formula & space group & functional & calculated band gap E$_{g}$ [eV] \\
\hline
SrBiO$_{2}$I & Cmcm, #63 & DD-r²SCANH with spin-orbit coupling & 4.51 \\
CeThO$_{4}$ (cerium thorium oxide) & P4/mmm, #123 & HSE06 & 3.28 \\